compound, space group, functional, remark, result
K3ScNb2O8, P-3m1, r²SCAN, -, hole mass (harmonic mean over directions) 2.869 m_e
GaAlZn3CdAu2S8, "P1, triclinic", TM, -, hole mass (harmonic mean over directions) 0.571 m_e
BaPBiO6, "P312, trigonal", MS-PBEl, doubtful, hole mass (harmonic mean over directions) 5.468 m_e
Ga3InSbAs3, "Amm2, orthorhombic", EV93, -, hole mass (harmonic mean over directions) 0.081 m_e
Ag2SiSe3, "Cmc21, orthorhombic", BLYP, -, hole mass (harmonic mean over directions) 0.736 m_e
SrCaO4, C2, r2SCAN+D3(BJ)-ATM, -, hole mass (harmonic mean over directions) 1.600 m_e
BePbZnCdS4, I-4, r²SCAN, -, hole mass (harmonic mean over directions) 0.537 m_e; highest zone-centre vibration of the computed cell 495.2 cm⁻¹
Mg2Ge2PBiAs2, "C2, monoclinic", vdW-DF-cx, doubtful: the gap is so narrow that the bands may be inverted, hole mass (harmonic mean over directions) 0.079 m_e
B5As2Sb3, "Imm2, orthorhombic", GAM, -, hole mass (harmonic mean over directions) 0.242 m_e
CdMg3O4, "P-6m2, hexagonal", BEEF-vdW, -, hole mass (harmonic mean over directions) 1.066 m_e; shear modulus (Hill average) 41.91 GPa; Young's modulus (Hill average) 111.9 GPa; elastic constant C11 156.0 GPa; elastic constant C12 112.5 GPa
Al5P2As2Sb, "I-4m2, tetragonal", SOGGA, -, hole mass (harmonic mean over directions) 0.382 m_e
AlScBi2O6, "R-3, rhombohedral", EV93, doubtful, hole mass (harmonic mean over directions) 1.632 m_e
Al5In2Sb4As3, "R3m, rhombohedral", GGA-PBEsol, doubtful: the gap is so narrow that the bands may be inverted, hole mass (harmonic mean over directions) 0.116 m_e
HfAu3NaTe4, "P-43m, cubic", r²SCAN, -, hole mass (harmonic mean over directions) 0.329 m_e
In3ZnAsTe4, "P1, triclinic", PBEsol+D3, -, hole mass (harmonic mean over directions) 0.144 m_e
TiTlCsCl5Br, "Imm2, orthorhombic", r²SCAN, doubtful, hole mass (harmonic mean over directions) 1.327 m_e
Al3PAs2, Imm2, PBEsol+D3(BJ), -, hole mass (harmonic mean over directions) 0.273 m_e
HfBaSb2O8, "P-3m1, trigonal", r2SCAN+D3(BJ)-ATM, doubtful, hole mass (harmonic mean over directions) 2.703 m_e
Zn4SSeTe2, R3m, GGA-PBEsol, -, hole mass (harmonic mean over directions) 0.200 m_e
K2CaCl4, C2/m, r²SCAN, doubtful, hole mass (harmonic mean over directions) 1.885 m_e
Li2Be2PBi, "P4mm, tetragonal", GGA-PBEsol, doubtful: the gap is so narrow that the bands may be inverted, hole mass (harmonic mean over directions) 0.228 m_e
La2TeSeHF, "Imm2, orthorhombic", DFT-LDA, doubtful, hole mass (harmonic mean over directions) 0.694 m_e
AlGaInYSb4, "Pm, monoclinic", r²SCAN, -, hole mass (harmonic mean over directions) 0.735 m_e
ScSrS2Cl, "C2/m, monoclinic", r²SCAN, -, hole mass (harmonic mean over directions) 0.791 m_e